Calculations on FeSeI (space group I2_12_12_1, no. 24) with r2SCAN+rVV10 yield a theoretical minimum vertical gap between the valence and conduction bands of 0.98 eV.

Calculations on yttrium fluoroselenide (YSeF) (space group I4/m, no. 87) with DFT-r2SCAN yield a density of 4.57 g/cc, an E_hull (compound itself excluded from the hull) of 104 meV atom⁻¹ and an energy of cohesion of 5.62 eV atom⁻¹.

Calculations on EuHPO4 (space group P2_1/m, no. 11) with r2SCAN+rVV10 yield a theoretical minimum vertical gap between the valence and conduction bands of 0.84 eV.

With r2SCAN+U, we obtain for KNiF6 (potassium nickel fluoride) (space group R-3m, no. 166) a density of 3.19 g/cc.